Simulation summary

rVV10 predicts that SnMo2Se2Te4 (P3m1) has a density of states within about 0.2 eV of the Fermi energy of 0.249 states/eV per atom.
GGA-PBEsol predicts that MnAu6Ag2 intermetallic (C2/m) ((100) in-plane biaxial strain of -1.2%) has a density of states within about 0.2 eV of the Fermi energy of 0.298 states/eV per atom, a spin polarization P close to the Fermi level of -3.59 %, a maximum local spin moment of 4.056 Bohr magnetons, a strain-induced change in total energy of 2.788 meV atom⁻¹ and a mean in-plane normal stress in the tension-positive convention of -2.162 GPa.
optB86b-vdW predicts that RhCo6Pd intermetallic (P-6m2) has a density of states within about 0.2 eV of the Fermi energy of 0.724 states/eV per atom, a spin polarization P close to the Fermi level of -51.37 % and a maximum local spin moment of 1.736 Bohr magnetons.
HSE gives Sn5Pb2Si3 (Imm2) a density of states within about 0.2 eV of the Fermi energy of 0.099 states/eV per atom.